{"formula": "amorphous gallium-zinc oxide (1:2 Ga:Zn)", "case": "H atom (neighbours Zn at 1.63 Å (which has 3 O), Zn at 1.69 Å (3 O); nearest O at 2.29 and 2.58 Å) at an O vacancy with one H 3.9 Å away (charge -1; as H on metal; the missing O was bonded to 4 Zn; the metals nearest to the vacant site are Zn at 1.6 Å, Zn at 1.8 Å, Zn at 1.9 Å, Zn at 2.1 Å and Zn at 2.9 Å)", "xc": "LAK on r²SCAN geometries", "remark": "such values missed their lab check, which had only other elements; a learned potential made the glass; it may ionize in a larger cell; metals trap two of the electrons, and in HSE06 such forms are almost never as stable as charge +1", "²H quadrupolar coupling constant (C_Q) [MHz]": -0.052, "η (EFG)": 0.78}
{"formula": "lanthanum interstitial in amorphous Na2Si2O5", "case": "q = +1, EF = Eg/2 above the VBM, average of the lowest-energy sites of all cells", "xc": "HSE06 on r²SCAN geometries", "remark": "not checked against measurements; a learned potential made the glass", "solution energy relative to a free La atom [eV]": -6.61}
{"formula": "gaseous AlMe2(CH2tBu)", "case": "name: dimethyl(neopentyl)aluminium", "xc": "G0W0@ωB97X-D3(BJ)//ωB97X-D3(BJ)", "remark": "not checked against measurements", "binding energy of occupied level 8, counted from the highest, with levels of like energy grouped [eV]": 13.8, "binding energy of occupied level 9, counted from the highest, with levels of like energy grouped [eV]": 14.1, "binding energy of occupied level 10, counted from the highest, with levels of like energy grouped [eV]": 15.3, "binding energy of occupied level 11, counted from the highest, with levels of like energy grouped [eV]": 17.7, "binding energy of occupied level 12, counted from the highest, with levels of like energy grouped [eV]": 21.5, "binding energy of occupied level 13, counted from the highest, with levels of like energy grouped [eV]": 22.1}
{"formula": "reconstructed m-HfO2(001) with S_O substitutions at 8.5 nm⁻², introduced after reconstruction of the bare surface", "case": "recoil ejection of Hf from the surface, θ = 0° kick along the outward normal to Hf, anchored by 2 Hf-O and 4 Hf-S bonds, 1.38 Å below the highest atom, 1.06 nm² cell, 0 K", "xc": "r²SCAN molecular dynamics", "remark": "not checked against measurements; may be off, as the trajectory didn't conserve energy well; it passes close to another atom", "recoil energy threshold for removal of Hf as HfS2 [eV]": 13.7}